Simulation summary

Crystal; Space group; Theory; Result
Ni2RhSe2; P-1; r²SCAN; "interband imaginary permittivity ε″ at 3 eV 8.7; interband imaginary permittivity ε″ at 5 eV 6.9"
ZnY3C; Pnma, No. 62; r²SCAN; "interband imaginary permittivity ε″ at 0.5 eV 30; interband imaginary permittivity ε″ at 0.75 eV 17; interband imaginary permittivity ε″ at 1 eV 17; interband imaginary permittivity ε″ at 1.25 eV 21; interband imaginary permittivity ε″ at 1.5 eV 18; interband imaginary permittivity ε″ at 2 eV 15"
Ga3Au7Ag; C2/m, No. 12; r²SCAN; "interband imaginary permittivity ε″ at 3 eV 7.2; interband imaginary permittivity ε″ at 5 eV 4.6"
C15 Fe2Hf; Fd-3m, No. 227; r²SCAN; "interband imaginary permittivity ε″ at 0.5 eV 17; interband imaginary permittivity ε″ at 0.75 eV 32; interband imaginary permittivity ε″ at 1 eV 37; interband imaginary permittivity ε″ at 1.25 eV 32; interband imaginary permittivity ε″ at 1.5 eV 33; interband imaginary permittivity ε″ at 2 eV 31"
Ga2Ni4ZrHf; P-6m2, No. 187; r²SCAN; "interband imaginary permittivity ε″ at 0.5 eV 20; interband imaginary permittivity ε″ at 0.75 eV 31; interband imaginary permittivity ε″ at 1 eV 24; interband imaginary permittivity ε″ at 1.25 eV 18; interband imaginary permittivity ε″ at 1.5 eV 16; interband imaginary permittivity ε″ at 2 eV 11"
Pd5Mg2Sc; I4/mmm, No. 139; r²SCAN; "interband imaginary permittivity ε″ at 3 eV 12; interband imaginary permittivity ε″ at 5 eV 5.3"
Sr3Ag4Si4; Immm; r²SCAN; "interband imaginary permittivity ε″ at 3 eV 8.7; interband imaginary permittivity ε″ at 5 eV 6.8"
Ti2Fe3Si; P63/mmc; r²SCAN; "interband imaginary permittivity ε″ at 3 eV 18; interband imaginary permittivity ε″ at 5 eV 7.2"
Ga16Pd7Zr6; Fm-3m, No. 225; r²SCAN; "interband imaginary permittivity ε″ at 3 eV 16; interband imaginary permittivity ε″ at 5 eV 11"
Rh2SbAs; P2_1/m, No. 11; r²SCAN; "interband imaginary permittivity ε″ at 0.5 eV 46; interband imaginary permittivity ε″ at 0.75 eV 32; interband imaginary permittivity ε″ at 1 eV 21; interband imaginary permittivity ε″ at 1.25 eV 20; interband imaginary permittivity ε″ at 1.5 eV 21; interband imaginary permittivity ε″ at 2 eV 21"
PtPd3Si2; Pmc2_1, No. 26; r²SCAN; "interband imaginary permittivity ε″ at 0.5 eV 33; interband imaginary permittivity ε″ at 0.75 eV 17; interband imaginary permittivity ε″ at 1 eV 20; interband imaginary permittivity ε″ at 1.25 eV 23; interband imaginary permittivity ε″ at 1.5 eV 26; interband imaginary permittivity ε″ at 2 eV 25"
Al2NbZr; Pnma, No. 62; r²SCAN; "interband imaginary permittivity ε″ at 3 eV 17; interband imaginary permittivity ε″ at 5 eV 10"
Y8CAs3Se3; R-3m, No. 166; r2SCAN+rVV10; "interband imaginary permittivity ε″ at 3 eV 6.7; interband imaginary permittivity ε″ at 5 eV 7.0"
scandium monogermanide (ScGe); I4_1/amd, No. 141; r²SCAN; "interband imaginary permittivity ε″ at 3 eV 13; interband imaginary permittivity ε″ at 5 eV 11"
CuFeCaC; P4/nmm, No. 129; r²SCAN; "interband imaginary permittivity ε″ at 3 eV 8.3; interband imaginary permittivity ε″ at 5 eV 6.9"
La6GeSe5; C2/m, No. 12; r2SCAN+rVV10; "interband imaginary permittivity ε″ at 0.5 eV 8.4; interband imaginary permittivity ε″ at 0.75 eV 2.2; interband imaginary permittivity ε″ at 1 eV 1.2; interband imaginary permittivity ε″ at 1.25 eV 0.91; interband imaginary permittivity ε″ at 1.5 eV 1.2; interband imaginary permittivity ε″ at 2 eV 5.2"
BiAg2Mg3; P4/mmm, No. 123; r²SCAN; "interband imaginary permittivity ε″ at 0.5 eV 109; interband imaginary permittivity ε″ at 0.75 eV 89; interband imaginary permittivity ε″ at 1 eV 52; interband imaginary permittivity ε″ at 1.25 eV 42; interband imaginary permittivity ε″ at 1.5 eV 31; interband imaginary permittivity ε″ at 2 eV 16"
HfNiCuAl; F-43m; r²SCAN; "interband imaginary permittivity ε″ at 0.5 eV 4.5; interband imaginary permittivity ε″ at 0.75 eV 44; interband imaginary permittivity ε″ at 1 eV 44; interband imaginary permittivity ε″ at 1.25 eV 31; interband imaginary permittivity ε″ at 1.5 eV 24; interband imaginary permittivity ε″ at 2 eV 12"
Zn3Ir2Sc3; P-62m, No. 189; r²SCAN; "interband imaginary permittivity ε″ at 0.5 eV 67; interband imaginary permittivity ε″ at 0.75 eV 55; interband imaginary permittivity ε″ at 1 eV 55; interband imaginary permittivity ε″ at 1.25 eV 44; interband imaginary permittivity ε″ at 1.5 eV 25; interband imaginary permittivity ε″ at 2 eV 15"
HfMnGe; I4/mmm; r²SCAN; "interband imaginary permittivity ε″ at 0.5 eV 34; interband imaginary permittivity ε″ at 0.75 eV 30; interband imaginary permittivity ε″ at 1 eV 29; interband imaginary permittivity ε″ at 1.25 eV 24; interband imaginary permittivity ε″ at 1.5 eV 17; interband imaginary permittivity ε″ at 2 eV 15"
YRh2Ir3; P6/mmm; r²SCAN; "interband imaginary permittivity ε″ at 0.5 eV 116; interband imaginary permittivity ε″ at 0.75 eV 85; interband imaginary permittivity ε″ at 1 eV 66; interband imaginary permittivity ε″ at 1.25 eV 44; interband imaginary permittivity ε″ at 1.5 eV 33; interband imaginary permittivity ε″ at 2 eV 22"
Al6ZnCu10; P-31m, No. 162; r²SCAN; "interband imaginary permittivity ε″ at 0.5 eV 154; interband imaginary permittivity ε″ at 0.75 eV 46; interband imaginary permittivity ε″ at 1 eV 21; interband imaginary permittivity ε″ at 1.25 eV 15; interband imaginary permittivity ε″ at 1.5 eV 18; interband imaginary permittivity ε″ at 2 eV 19"
Ga9Pt2Er3; Immm, No. 71; r²SCAN; "interband imaginary permittivity ε″ at 0.5 eV 34; interband imaginary permittivity ε″ at 0.75 eV 28; interband imaginary permittivity ε″ at 1 eV 32; interband imaginary permittivity ε″ at 1.25 eV 32; interband imaginary permittivity ε″ at 1.5 eV 28; interband imaginary permittivity ε″ at 2 eV 25"
AuRhLa2; R-3m, No. 166; r²SCAN; "interband imaginary permittivity ε″ at 0.5 eV 49; interband imaginary permittivity ε″ at 0.75 eV 19; interband imaginary permittivity ε″ at 1 eV 18; interband imaginary permittivity ε″ at 1.25 eV 27; interband imaginary permittivity ε″ at 1.5 eV 30; interband imaginary permittivity ε″ at 2 eV 19"
AuPdMg6; I4/mmm, No. 139; r²SCAN; "interband imaginary permittivity ε″ at 0.5 eV 39; interband imaginary permittivity ε″ at 0.75 eV 38; interband imaginary permittivity ε″ at 1 eV 48; interband imaginary permittivity ε″ at 1.25 eV 36; interband imaginary permittivity ε″ at 1.5 eV 32; interband imaginary permittivity ε″ at 2 eV 15"
NiScP; P2_1/m, No. 11; r²SCAN; "interband imaginary permittivity ε″ at 0.5 eV 32; interband imaginary permittivity ε″ at 0.75 eV 16; interband imaginary permittivity ε″ at 1 eV 17; interband imaginary permittivity ε″ at 1.25 eV 18; interband imaginary permittivity ε″ at 1.5 eV 21; interband imaginary permittivity ε″ at 2 eV 20"
Nb2Ba3O7; I4/mmm, No. 139; r²SCAN; "interband imaginary permittivity ε″ at 3 eV 0.56; interband imaginary permittivity ε″ at 5 eV 3.0"
Sn3Zn6Ba2; P-62m, No. 189; r²SCAN; "interband imaginary permittivity ε″ at 3 eV 18; interband imaginary permittivity ε″ at 5 eV 4.9"
GaGd2Ge; Amm2, No. 38; r²SCAN; "interband imaginary permittivity ε″ at 0.5 eV 8.9; interband imaginary permittivity ε″ at 0.75 eV 9.0; interband imaginary permittivity ε″ at 1 eV 12; interband imaginary permittivity ε″ at 1.25 eV 13; interband imaginary permittivity ε″ at 1.5 eV 13; interband imaginary permittivity ε″ at 2 eV 16"
Au3Sn2Bi3; Cmcm; r2SCAN+rVV10; "interband imaginary permittivity ε″ at 3 eV 13; interband imaginary permittivity ε″ at 5 eV 5.0"
Au2Mg3; P-3m1, No. 164; r²SCAN; "interband imaginary permittivity ε″ at 3 eV 7.8; interband imaginary permittivity ε″ at 5 eV 3.8"
Ga2PtY5; Pbam, No. 55; r²SCAN; "interband imaginary permittivity ε″ at 3 eV 8.6; interband imaginary permittivity ε″ at 5 eV 7.4"